DFT results

SnGe$_{2}$SiO$_{8}$ (Cmmm), neutral Li at an interstitial site (Li$_{i}$), 24-atom supercell, elemental reference states by AM05 (remark: doubtful: it includes the strain energy of another functional's geometry) => formation enthalpy 0.27 eV
L12 Ni$_{3}$Ge (Pm$\bar{3}$m), Co incorporated on the Ge sublattice (Co$_{Ge}$), 1 out of 8 by r2SCAN meta-GGA => density of states within about 0.4 eV of the Fermi energy 0.684 states/eV per atom, spin polarization near E$_{F}$ -41.02 %, total spin moment m$_{s}$ of the cell 6.946 μ_B, largest on-site spin moment 2.291 μ_B
RbTlI2 (R3m), (11-20) surface, 7.4 Å film by r2SCAN meta-GGA => surface energy per unit area 0.17 J/m^2
AlInPSb (010) (Cc), slab thickness = 8.5 Å by TASK => CBM depth below vacuum 3.40 eV
AuNiPd$_{2}$ (11$\bar{2}$0) (R$\bar{3}$m), slab thickness = 8.3 Å by r²SCAN+rVV10 (remark: doubtful: it includes the strain energy of another functional's geometry) => surface energy per unit area 1.97 J/m^2
monoclinic CsTaP₂O₈ (C2/m, #12), neutral Cs vacancy (VCs), supercell size: 48 atoms by mBEEF (remark: doubtful) => total spin moment m$_{s}$ of the cell 1 μ_B
Ga$_{3}$Ba$_{2}$Si (P$\bar{6}$m2) by SevenNet-l3i5 (machine-learned potential) (remark: without LO-TO splitting) => highest phonon wavenumber at q = 0 (without LO–TO splitting) 241 cm^-1
Ti$_{2}$ZrTe$_{6}$ (P$\bar{3}$1m), atomically thin sheet, 2-layer stack by HSE06 hybrid DFT => calculated electronic band gap 0.00 eV